First-principles data

orthorhombic Mn2PtPd intermetallic (space group No. 47) by DFT (PBE) (remark: doubtful: the run may have ended in a false, metastable or unconverged electronic or spin state) -> density of states within about 0.4 eV of the Fermi energy 0.511 states/eV per atom
monoclinic Ni2Pd2SiGe3 (space group No. 6), under biaxial strain of -1% in the (001) plane by DFT (PBE) -> maximum distance from Ni to its first-shell neighbors 3.004 Å, out-of-plane strain ε_⊥ for the (001) orientation 1.209 %
CdI2-type magnesium bromide (space group No. 164), under biaxial strain of +1% in the (0001) plane by PBE+D3(BJ) -> out-of-plane strain ε_⊥ for the (0001) orientation -0.586 %
orthorhombic platinum palladium silicide (PtPdSi2) (space group No. 31), under biaxial strain of +2% in the (010) plane by PET-OMAD-S (machine-learned potential) -> average volume per atom 15.0 Å^3/atom
Sb2SeTe2, nanosheet, +0.8% in-plane biaxial strain by WC (remark: doubtful) -> ionisation energy 5.02 eV
orthorhombic MoGe2 (molybdenum digermanide) (space group No. 62) by WC -> density of states within about 0.4 eV of the Fermi energy 0.148 states/eV per atom
rutile-type nickel fluoride, under biaxial strain of -0.8% in the (001) plane by DFT (PBE) -> electron effective mass m* 2.15 m_0
rhombohedral TiAl (titanium aluminide) (space group No. 166) by DFT (PBE) -> density of states within about 0.2 eV of the Fermi energy 1.117 states/eV per atom
orthorhombic Ti2N2O (space group No. 36) by HSEsol -> computed E_gap 3.12 eV
wurtzite aluminum phosphide (space group No. 186) by GFN1-xTB (tight binding) -> polycrystalline shear modulus in the Voigt-Reuss-Hill approximation 37.06 GPa, VRH Young's modulus 94.31 GPa, elastic stiffness constant C11 123.2 GPa, elastic stiffness constant C12 48.67 GPa, elastic stiffness constant C13 34.30 GPa, elastic stiffness constant C33 141.1 GPa
Pb2HfZrO6 (space group I4mm), +2% biaxial strain in the (110) plane by r2SCAN meta-GGA (remark: doubtful) -> hole conductivity effective mass (directional harmonic mean) 0.604 m_0
rhombohedral Y2CO (space group No. 166) by DFT-LDA (remark: doubtful) -> density of states within about 0.2 eV of the Fermi energy 0.134 states/eV per atom
Si2GeO6 (space group C222), +2% biaxial strain in the (010) plane by PBE+D3(BJ) -> computed E_gap 4.31 eV
trigonal B2NSb (space group No. 156) by r2SCAN meta-GGA -> density of states within about 0.2 eV of the Fermi energy 0.204 states/eV per atom, average Fermi velocity 4.029 10⁵ m/s
orthorhombic AgGd2SiP (space group No. 36) by PBE+U -> a 4.168 Å, b lattice parameter 15.44 Å, c-axis lattice parameter 7.173 Å
rhombohedral TiKPBr (space group No. 160) by DFT (PBE) -> computed E_gap 0.00 eV
cubic ruthenium bismuth oxide (RuBiO3) (space group No. 221) by DFT-LDA -> computed E_gap 0.00 eV
monoclinic Co2Ag3Cu intermetallic (space group No. 10), at 3 GPa by EAM (force field) -> average volume per atom 14.2 Å^3/atom
triclinic BiLi2AsF12 (space group No. 2) by PET-MAD-S 1.6 (machine-learned potential) -> average volume per atom 12.5 Å^3/atom
monoclinic Nb7TaC4N4 (space group No. 5), (001) in-plane biaxial strain of +2.4%, no out-of-plane cell relaxation by r²SCAN+rVV10 -> density of states within about 0.4 eV of the Fermi energy 0.551 states/eV per atom
cubic antiperovskite Na3OI, under biaxial strain of -2.4% in the (001) plane by HSE06@PBE -> computed E_gap 3.60 eV
triclinic cesium rubidium vanadium oxide (CsRb2V3O6) (space group No. 1) by r2SCAN meta-GGA -> total magnetic moment per atom 0.00 μB per atom
orthorhombic Mg3HgS2Se2 (space group No. 35) by DFT (PBEsol) -> compression modulus 53 GPa
SnGeSi2O8 (space group P2/m) by DFT (PBEsol) -> average volume per atom 9.4 Å^3/atom
GaAlNSb (space group R3m) by rev-vdW-DF2 -> a 3.159 Å, c-axis lattice parameter 25.80 Å, mass per unit volume 5.193 g/cm3, mean nearest-neighbour (NN) spacing 2.121 Å
RbAu5 (space group P6/mmm) by PET-OMAD-S (machine-learned potential) -> formation enthalpy -0.14 eV/atom
hexagonal Pd2Si (palladium silicide) (space group No. 189), at 2.5 GPa by rev-vdW-DF2 -> density of states within about 0.2 eV of the Fermi energy 0.229 states/eV per atom
CsKAgBiBr6 (space group F-43m) by HSE06@PBE -> computed E_gap 2.04 eV
RuTiS4 (space group Cmmm), at 2.5 GPa by DFT-LDA -> density of states within about 0.2 eV of the Fermi energy 0.611 states/eV per atom
tetragonal Pb2LuAsO6 (space group No. 123), at 20 GPa by r2SCAN meta-GGA -> a 4.004 Å, c-axis lattice parameter 7.566 Å, mass per unit volume 10.41 g/cm3, mean nearest-neighbour (NN) spacing 2.048 Å, maximum distance from O to its first-shell neighbors 2.002 Å, volume change -10.25 %
tetragonal Ba6SiGeO10 (space group No. 121) by DFT (PBEsol) -> a 7.288 Å, c-axis lattice parameter 11.44 Å, mass per unit volume 5.928 g/cm3, mean nearest-neighbour (NN) spacing 2.143 Å
orthorhombic tantalum niobium silicide (TaNb2Si6) (space group No. 21) by optB88-vdW -> density of states within about 0.2 eV of the Fermi energy 0.379 states/eV per atom